Calculated properties

rhombohedral KBa3CdAsS3 in R3m, no. 160 was studied in r2SCAN, where its bulk elastic modulus equals 31 GPa. monoclinic KCr2O4 in P2_1/m, no. 11 was studied in r2SCAN+U, where its bulk elastic modulus equals 89 GPa.